We ran DFT-r2SCAN on Mo2IrCo (P4/mmm) and found that its energy of formation is -0.1 eV/atom.